r²SCAN run on low-density a-InGaZnO₄ model with ρ = 5.24 g·cm⁻³, O atom (bonded to 1 In, 1 Ga and 1 Zn; 1.92 Å from the defect) at interstitial H (charge -1; as a hydroxyl; nearest metals Ga at 2.4 Å, Zn at 2.5 Å, Zn at 2.5 Å, In at 2.6 Å and In at 3.1 Å) (remark: such values missed their lab check; a learned potential made the glass; metals trap two of the electrons, and in HSE06 such forms are almost never as stable as charge +1; includes a lasting rearrangement of the glass) finished: C_Q(¹⁷O) = 4.15 MHz, η_Q = 0.75